- orthorhombic Y2Sc2BiSe3 in Cmmm, no. 65: BEEF-vdW volume 24.5 Å³ per atom